First-principles data

Q: What does DFT (LDA) give for trigonal CdZnO2 (P3m1) (ε_biax = +0.75% in the (0001) plane)?
A: The frequency of the lowest Γ-point optical mode (negative values denote imaginary frequencies) is 47.97 1/cm.

Task: estimate the DFT-PBEsol result for ScYTa2O8 (C2).
Answer: frequency of the lowest Γ-point optical mode (negative values denote imaginary frequencies) 114.4 1/cm

Q: What does PET-OMat-S (machine-learned potential) give for Li4VO4 (I-4)?
A: The frequency of the lowest Γ-point optical mode (negative values denote imaginary frequencies) is 188.2 1/cm.

Task: estimate the DFT-PBE result for tetragonal SnCdSeTe (P4/mmm) (keeping the SnGeSeTe lattice).
Answer: frequency of the lowest Γ-point optical mode (negative values denote imaginary frequencies) -57.38 1/cm

Task: estimate the PET-MAD-S 1.6 (machine-learned potential) result for cubic SiTi (Fm-3m) (ε_biax = -0.5% in the (001) plane).
Answer: frequency of the lowest Γ-point optical mode (negative values denote imaginary frequencies) 420.1 1/cm

Task: estimate the SevenNet-0 (machine-learned potential) result for cubic Ti2MnOs (Fm-3m) (pressurized to 3 GPa).
Answer: frequency of the lowest Γ-point optical mode (negative values denote imaginary frequencies) 111.6 1/cm

Q: What does DFT-r2SCAN give for Cs2YAgF6 (Fm-3m) (+3% biaxial strain in the (110) plane)?
A: The frequency of the lowest Γ-point optical mode (negative values denote imaginary frequencies) is 28.64 1/cm, the ⟨ε_∞⟩ is 2.366 and the direction-averaged n(0) is 1.538.

Q: What does MACE-MPA-0 (machine-learned potential) give for trigonal Ga2AlSbAs2 (P3m1)?
A: The frequency of the lowest Γ-point optical mode (negative values denote imaginary frequencies) is 48.18 1/cm.

Task: estimate the DFT-r2SCAN result for Hg2SSe (P3m1) (-1% uniaxial strain along [0001]).
Answer: frequency of the lowest Γ-point optical mode (negative values denote imaginary frequencies) 18.76 1/cm

Q: What does SevenNet-l3i5 (machine-learned potential) give for orthorhombic Pb3Si5 (C222)?
A: The frequency of the lowest Γ-point optical mode (negative values denote imaginary frequencies) is -69.74 1/cm.

Q: What does DFT-PBE give for tetragonal ScAlN2 (P4/mmm) (ε_biax = -1.6% in the (110) plane)?
A: The frequency of the lowest Γ-point optical mode (negative values denote imaginary frequencies) is 79.13 1/cm.

Task: estimate the PET-OMat-S (machine-learned potential) result for tetragonal Ga3Ge2 (P4/mbm).
Answer: frequency of the lowest Γ-point optical mode (negative values denote imaginary frequencies) 39.93 1/cm

Q: What does DFT-PBEsol give for pyrite-type magnesium difluoride (pressurized to 20 GPa)?
A: The frequency of the lowest Γ-point optical mode (negative values denote imaginary frequencies) is 90.51 1/cm, the ⟨ε_∞⟩ is 2.117, the direction-averaged n(0) is 1.455 and the birefringence n_∥ − n_⊥ relative to the optic axis is 0.000.
As measured, MgF2 (P42/mnm) at ambient pressure has a refractive index of 1.384 (middle of the visible, about 550 nm) and a size of the birefringence of 0.012 (single crystal, at 589.3 nm). As measured, MgF2 (rutile, P42/mnm) at ambient pressure has an electronic permittivity of 1.91.

Task: estimate the SevenNet-l3i5 (machine-learned potential) result for OsFe3B8 (Amm2).
Answer: frequency of the lowest Γ-point optical mode (negative values denote imaginary frequencies) 109.8 1/cm

Q: What does SevenNet-0 (machine-learned potential) give for Cs2LiLaF6 (Fm-3m)?
A: The frequency of the lowest Γ-point optical mode (negative values denote imaginary frequencies) is 65.21 1/cm.

Q: What does PET-OMat-S (machine-learned potential) give for hexagonal CaAuAs (P63/mmc)?
A: The frequency of the lowest Γ-point optical mode (negative values denote imaginary frequencies) is -27.08 1/cm.

Q: What does r2SCAN+rVV10 give for Pb3BPO3 (P63/mmc)?
A: The frequency of the lowest Γ-point optical mode (negative values denote imaginary frequencies) is 22.25 1/cm.

Task: estimate the PET-OMat-S (machine-learned potential) result for tetragonal Fe2Co3Ni3 (P-4m2).
Answer: frequency of the lowest Γ-point optical mode (negative values denote imaginary frequencies) 156.8 1/cm

Task: estimate the PET-MAD-S 1.6+D3(BJ) (machine-learned potential) result for Mg7S4Se3 (R3m).
Answer: frequency of the lowest Γ-point optical mode (negative values denote imaginary frequencies) 31.72 1/cm

Task: estimate the EAM (force field) result for ZrMo2 Laves phase.
Answer: frequency of the lowest Γ-point optical mode (negative values denote imaginary frequencies) 124.5 1/cm

Task: estimate the DFT-r2SCAN result for Ti2Pt2SiGe (P-4m2) (-2.4% uniaxial strain along [100]).
Answer: frequency of the lowest Γ-point optical mode (negative values denote imaginary frequencies) 113.8 1/cm

Q: What does DFT-PBEsol give for WC-type niobium(III) nitride (P-6m2) (+3% strain along [1-100], no Poisson relaxation)?
A: The frequency of the lowest Γ-point optical mode (negative values denote imaginary frequencies) is 499.1 1/cm.

Task: estimate the DFT-PBE result for orthorhombic HfTiN2 (Pmmn).
Answer: frequency of the lowest Γ-point optical mode (negative values denote imaginary frequencies) 121.1 1/cm

Q: What does DFT-PBE give for B4 magnesium monosulfide?
A: The frequency of the lowest Γ-point optical mode (negative values denote imaginary frequencies) is 89.48 1/cm, the ⟨ε_∞⟩ is 4.033, the direction-averaged n(0) is 2.008 and the birefringence n_∥ − n_⊥ relative to the optic axis is 0.025.
As measured, MgS (B1, Fm-3m) has a refractive index of 2.271 (at 589 nm). As measured, MgS (rock-salt, Fm-3m) has an electronic permittivity of 5.11.